Simulation summary

crystal  symmetry  case  functional  remark  result  expt.
NaHS  P2$_1$/m  neutral Vac$_{\mathrm{Na}}$, 36-site supercell, all Δμ = 0 relative to the elemental phases  DFT (LDA)  doubtful: it includes the strain energy of another functional's geometry  ΔE$_f$ 3.37 eV  -
galena (PbS)  Fm-3m  Se substituting for S, 1 in 16  DFT (LDA)  -  calculated maximum bandgap in the neighbourhood of the Fermi energy 0.242 eV; calculated HOMO-LUMO energy gap ΔE$_{HL}$ 0.242 eV  undoped PbS (cubic, Fm-3m): band gap = 0.41 eV (298 K)
GaTlSeTe  Fmmm  -  DFT-PBEsol  -  atomic volume 27.6 A^3/atom  -
NbTiSi$_4$  F222  -  DFT-PBE  -  near-Fermi-level density of states (DOS, window half-width ≈ 0.4 eV) 0.271 states/eV per atom  -